{"compound": "a 7-layer stack of BN in Ab Bc Ca Ab Bc Ca Ab stacking", "system": "sites lettered from the bottom, anions in capitals", "method": "DFT (LDA)", "remark": "not checked against measurements", "ΔV (electrostatic potential averaged over atomic sites, layer 2 − layer 1, counted from the bottom) [mV]": 163.5, "ΔV (electrostatic potential averaged over atomic sites, layer 3 − layer 2, counted from the bottom) [mV]": 148.0, "ΔV (electrostatic potential averaged over atomic sites, layer 4 − layer 3, counted from the bottom) [mV]": 148.0, "ΔV (electrostatic potential averaged over atomic sites, layer 5 − layer 4, counted from the bottom) [mV]": 147.9, "ΔV (electrostatic potential averaged over atomic sites, layer 6 − layer 5, counted from the bottom) [mV]": 147.9, "ΔV (electrostatic potential averaged over atomic sites, layer 7 − layer 6, counted from the bottom) [mV]": 131.3}
{"compound": "5-layer stack of MoS2 in AbA BcB CaC BcB CaC stacking", "system": "stacking sequence read from the bottom up, capital letters denote anions", "method": "optB86b-vdW", "remark": "not checked against measurements", "ΔV (electrostatic potential averaged over atomic sites, layer 2 − layer 1, counted from the bottom) [mV]": -50.5, "ΔV (electrostatic potential averaged over atomic sites, layer 3 − layer 2, counted from the bottom) [mV]": -58.1, "ΔV (electrostatic potential averaged over atomic sites, layer 4 − layer 3, counted from the bottom) [mV]": 56.8, "ΔV (electrostatic potential averaged over atomic sites, layer 5 − layer 4, counted from the bottom) [mV]": -65.8}
{"compound": "multilayer WSe2 (N = 4, layer sequence AbA CaC AcA CaC)", "system": "stacking sequence read from the bottom up, capital letters denote anions", "method": "r2SCAN+rVV10", "remark": "not checked against measurements", "ΔV (electrostatic potential averaged over atomic sites, layer 2 − layer 1, counted from the bottom) [mV]": 54.5, "areal density of electrons transferred upward from layer 1 to layer 2 [×10¹² cm⁻²]": -1.52, "ΔV (electrostatic potential averaged over atomic sites, layer 3 − layer 2, counted from the bottom) [mV]": 0.4, "areal density of electrons transferred upward from layer 2 to layer 3 [×10¹² cm⁻²]": 0.01, "ΔV (electrostatic potential averaged over atomic sites, layer 4 − layer 3, counted from the bottom) [mV]": -7.2, "areal density of electrons transferred upward from layer 3 to layer 4 [×10¹² cm⁻²]": 0.09}
{"compound": "a 3-layer stack of MoSe2 in AbA BcB CaC stacking", "system": "sites lettered from the bottom, anions in capitals", "method": "HSE06 on r2SCAN+rVV10 geometries", "remark": "not checked against measurements", "ΔV (electrostatic potential averaged over atomic sites, layer 2 − layer 1, counted from the bottom) [mV]": -38.8, "ΔV (electrostatic potential averaged over atomic sites, layer 3 − layer 2, counted from the bottom) [mV]": -54.1}
{"compound": "a 4-layer stack of InSe in AbbA CaaC BccB CbbC stacking", "system": "sites lettered from the bottom, anions in capitals", "method": "rev-vdW-DF2 with spin-orbit coupling", "remark": "not checked against measurements", "ΔV (electrostatic potential averaged over atomic sites, layer 2 − layer 1, counted from the bottom) [mV]": 28.2, "ΔV (electrostatic potential averaged over atomic sites, layer 3 − layer 2, counted from the bottom) [mV]": 5.4, "ΔV (electrostatic potential averaged over atomic sites, layer 4 − layer 3, counted from the bottom) [mV]": -23.8}
{"compound": "a 4-layer stack of WS2 in AbA CaC AbA BaB stacking", "system": "sites lettered from the bottom, anions in capitals", "method": "r2SCAN+rVV10", "remark": "not checked against measurements", "ΔV (electrostatic potential averaged over atomic sites, layer 2 − layer 1, counted from the bottom) [mV]": 60.6, "areal density of electrons transferred upward from layer 1 to layer 2 [×10¹² cm⁻²]": -1.74, "ΔV (electrostatic potential averaged over atomic sites, layer 3 − layer 2, counted from the bottom) [mV]": -54.9, "areal density of electrons transferred upward from layer 2 to layer 3 [×10¹² cm⁻²]": 1.72, "ΔV (electrostatic potential averaged over atomic sites, layer 4 − layer 3, counted from the bottom) [mV]": -7.4, "areal density of electrons transferred upward from layer 3 to layer 4 [×10¹² cm⁻²]": 0.05}
{"compound": "a 3-layer stack of H-MoTe2 in AbA CaC AbA stacking", "system": "sites lettered from the bottom, anions in capitals", "method": "rev-vdW-DF2", "remark": "not checked against measurements", "ΔV (electrostatic potential averaged over atomic sites, layer 2 − layer 1, counted from the bottom) [mV]": 62.7, "ΔV (electrostatic potential averaged over atomic sites, layer 3 − layer 2, counted from the bottom) [mV]": -62.7}